Computed values

Calculations on vacant O site in low-density amorphous InGaZnO$_4$ (mass density 5.53 g/cm³) (168-atom model no. 6) with HSE06 + transition-state theory with r2SCAN prefactors (remark: a learned potential made the glass; not checked against measurements) yield a log10 of the defect's diffusivity in cm²/s (at 100 °C, Fermi level at the conduction band minimum, with trapping at charge 0) of -21.6, a log10 of the defect's diffusivity in cm²/s (at 200 °C, Fermi level at the conduction band minimum, with trapping at charge 0) of -17.3, a log10 of the defect's diffusivity in cm²/s (at 300 °C, Fermi level at the conduction band minimum, with trapping at charge 0) of -14.5 and a log10 of the defect's diffusivity in cm²/s (at 400 °C, Fermi level at the conduction band minimum, with trapping at charge 0) of -12.6. Calculations on V_O in a-In-Ga-Zn-O (In:Ga:Zn = 1:1:4) (156-atom model no. 5) with HSE06 (relaxed in HSE06) + transition-state theory with r2SCAN prefactors (remark: a learned potential made the glass; not checked against measurements; corrected for the glass's own relaxation) yield a log10 of the defect's diffusivity in cm²/s (charge +2, at 100 °C) of -19.9, a log10 of the defect's diffusivity in cm²/s (charge +2, at 200 °C) of -15.9, a log10 of the defect's diffusivity in cm²/s (charge +2, at 300 °C) of -13.3 and a log10 of the defect's diffusivity in cm²/s (charge +2, at 400 °C) of -11.5.